According to r2SCAN, RuNb3O10 (I4/mmm) has a theoretical density of 4.64 g/cc, an energy above the convex hull of competing phases of 55 meV/atom and a crystal binding energy relative to isolated atoms of 6.23 eV per atom.
At the r2SCAN level, MnCo (Imma) shows a theoretical density of 7.63 g/cc, an energy above the convex hull of competing phases of 90 meV/atom, a crystal binding energy relative to isolated atoms of 4.08 eV per atom and a Fermi-level density of states of 0.46 per eV per atom.
At the r2SCAN level, SmCrS3 (Pnma) shows a theoretical density of 5.29 g/cc and an energy above the convex hull of competing phases of 0 meV/atom.
At the r2SCAN level, MnCoAl (Cmcm) shows a theoretical density of 6.34 g/cc, an energy above the convex hull of competing phases of 45 meV/atom, a crystal binding energy relative to isolated atoms of 4.20 eV per atom and a Fermi-level density of states of 0.26 per eV per atom.
At the r2SCAN level, PdSi3 (Cmcm) shows a theoretical density of 4.33 g/cc, an energy above the convex hull of competing phases of 56 meV/atom, a crystal binding energy relative to isolated atoms of 4.73 eV per atom and a Fermi-level density of states of 0.11 per eV per atom.
At the r2SCAN level, chalcopyrite ZnGeAs2 shows a theoretical density of 5.30 g/cc, an energy above the convex hull of competing phases of -61 meV/atom and a crystal binding energy relative to isolated atoms of 3.00 eV per atom. Experiment gives it a density of 5.26 g/cm³ (298 K, pycnometry).
According to r2SCAN+U, Ti2OsO6 (Pmn21) has a theoretical density of 6.65 g/cc and an energy above the convex hull of competing phases of 33 meV/atom.
According to r2SCAN, Hf3Co4Al (P4/mmm) has a theoretical density of 11.18 g/cc, an energy above the convex hull of competing phases of 44 meV/atom, a crystal binding energy relative to isolated atoms of 5.64 eV per atom and a Fermi-level density of states of 0.33 per eV per atom.
At the r2SCAN+rVV10 level, Ta3Al3Bi4 (P21/c) shows a theoretical density of 9.77 g/cc, an energy above the convex hull of competing phases of 93 meV/atom, a crystal binding energy relative to isolated atoms of 4.74 eV per atom and a Fermi-level density of states of 0.38 per eV per atom.
At the r2SCAN+rVV10 level, RhOSe (Iba2) shows a theoretical density of 7.61 g/cc, an energy above the convex hull of competing phases of 89 meV/atom, a crystal binding energy relative to isolated atoms of 4.47 eV per atom and a Fermi-level density of states of 0.56 per eV per atom.
At the r2SCAN level, La2NbO4 (P2/m) shows a theoretical density of 6.44 g/cc, an energy above the convex hull of competing phases of 97 meV/atom, a crystal binding energy relative to isolated atoms of 6.87 eV per atom and a Fermi-level density of states of 0.10 per eV per atom.
At the r2SCAN+rVV10 level, Au2HfS3 (Pm) shows a theoretical density of 8.61 g/cc, an energy above the convex hull of competing phases of 42 meV/atom, a crystal binding energy relative to isolated atoms of 4.81 eV per atom and a Fermi-level density of states of 0.11 per eV per atom.
According to r2SCAN+rVV10, HfSbPS6 (P21) has a theoretical density of 3.86 g/cc, an energy above the convex hull of competing phases of 27 meV/atom and a crystal binding energy relative to isolated atoms of 4.29 eV per atom.
According to r2SCAN, TiTa3N6 (P63/mcm) has a theoretical density of 9.47 g/cc, an energy above the convex hull of competing phases of 434 meV/atom, a crystal binding energy relative to isolated atoms of 6.70 eV per atom and a Fermi-level density of states of 0.35 per eV per atom.
At the r2SCAN level, Hf3O5 (P21) shows a theoretical density of 10.56 g/cc, an energy above the convex hull of competing phases of 51 meV/atom and a crystal binding energy relative to isolated atoms of 7.68 eV per atom.
According to r2SCAN+rVV10, GeSbSe (P-3m1) has a theoretical density of 5.43 g/cc, an energy above the convex hull of competing phases of 64 meV/atom, a crystal binding energy relative to isolated atoms of 3.28 eV per atom and a Fermi-level density of states of 0.02 per eV per atom.